NaSnH (sodium tin hydride) [P21/m] was studied in vdW-DF (remark: doubtful: so small a gap may close between the k-points), where its calculated VBM–CBM gap equals 0.08 eV. Within HSE06+D3(BJ), YAlI (yttrium aluminum iodide) [P-3m1] is found to have a calculated VBM–CBM gap of 0.00 eV. Sc5SeS4 [Immm] (-1.5% [100] uniaxial strain, lateral dimensions fixed) was studied in DFT-HSE06, where its calculated VBM–CBM gap equals 0.00 eV. Within HISS, TiWS2Se2 [P-3m1] (-0.5% isotropic strain within the (0001) plane) is found to have a calculated VBM–CBM gap of 0.00 eV.